Computed values

| Crystal | Symmetry | Case | Theory | Remark | Result |
|---|---|---|---|---|---|
| reaction HCl* → Cl* + H* on Si-terminated C54-TiSi2(111) precovered with 7.3 Cl per nm² | - | surface cell area 1.36 nm² | harmonic transition-state theory on RPBE//rev-vdW-DF2 | the layer has a lower arrangement that the search missed; the surface itself rearranges; counts from the reactant's rearranged layer; the top may be too high, as its layer is in a higher form than the reactant's; may include a further rebuilding of the surface | log10 of the reactive uptake coefficient at 300 °C, excluding site blocking by the layer -5.9 |
| neutral Ti atom interacting with a neutral Sn atom in vacuum | - | lowest state found, referenced to the free atoms | scalar-relativistic Hartree-Fock | not checked against measurements | interatomic potential energy U(r) at r = 0.6 Å 1046.0 eV; interatomic potential energy U(r) at r = 0.7 Å 605.3 eV; interatomic potential energy U(r) at r = 0.8 Å 374.1 eV; interatomic potential energy U(r) at r = 0.9 Å 243.8 eV; interatomic potential energy U(r) at r = 1 Å 164.8 eV; interatomic potential energy U(r) at r = 1.1 Å 113.3 eV |
| freestanding ZrO2 membrane with (110) faces and 8 cation layers, derived from the polar oIII polymorph (Pca2_1) | - | polar direction c, 3 O → 2 N exchanges at a density of 1 per 37 Å² on each side | one-shot HSE06 on r²SCAN+rVV10 orbitals and geometries | not checked against measurements | surface energy σ (mean of both faces, relative to the crystal and free NH3 and H2O at 0 K) 3.32 J/m^2; formation energy relative to bulk monoclinic P21/c and gas-phase NH3 and H2O at 0 K 1025.4 meV per cation; E_rel of the parent crystal (reference: bulk monoclinic P21/c) 62.4 meV per cation; oxygen-to-nitrogen exchange reaction energy of the bare film with NH3, evolving H2O, per 3 O replaced by 2 N (negative when favoured) 4.151 eV; ionization potential change ΔI compared with the bare slab (bulk valence band top to vacuum level, both faces averaged) -0.15 eV |
| MgO | Fm-3m | P on O's site, net spin 2 μB at charge +1 and 1 μB at charge 0 | DD-r²SCAN + one-dimensional multiphonon theory with HSE06 coupling | the carrier changes its orbital on the way; from an extrapolated curve; such values missed their lab check badly, and real capture can be far faster | direct MPE hole capture cross section at 300 K (initial charge 0) 4.2e-23 cm² |
| CCHCHC(C)CHC(a) → CCHCHCCHC(a) + C(a) on the ruthenium (0001) surface | - | - | RPBE//rev-vdW-DF2 | - | forward barrier Ea,fwd, referenced to the adsorbed reactant 0.83 eV |
| Pt(MeCp)Me3 adsorbed on bare Mo(110) | - | coverage 0.89 per nm², intact | r²SCAN+rVV10 | partly dissociated, with a bond stretched by over 18% | shortest bond from adsorbate Pt to surface Mo 2.66 Å; shortest bond from adsorbate C to surface Mo 2.29 Å; shortest bond from adsorbate H to surface Mo 2.02 Å; largest Pt-C bond length change upon adsorption 2.044 Å; largest C-H bond length change upon adsorption 0.076 Å; largest change in carbon-carbon bond length on adsorption 0.033 Å |
| amorphous InGaZnO4 | - | O atom (bonded to 1 In, 1 Ga and 1 Zn; 3.77 Å from the defect) at an O vacancy (charge 0; the missing O was bonded to 1 In, 2 Ga and 1 Zn; nearest metals In at 1.6 Å, Zn at 2.0 Å, Ga at 2.3 Å, Ga at 2.5 Å and Ga at 2.8 Å) | HSE06 on r²SCAN geometries | such values missed their lab check; a learned potential made the glass; the sign means little, as η is near 1 | ¹⁷O quadrupole coupling constant (C_Q) -4.55 MHz |
| layer of F adatoms on Si-terminated ZrSi2(021) (lattice parameters c < a < b) | - | surface cell area 0.92 nm² | r²SCAN+rVV10//rev-vdW-DF2 | not checked against measurements; the surface itself rearranges; lies above a mixture of thinner and denser layers in rev-vdW-DF2 | average formation energy per adsorbate at a coverage of 8.7 nm⁻², relative to gas-phase F2 -4.26 eV |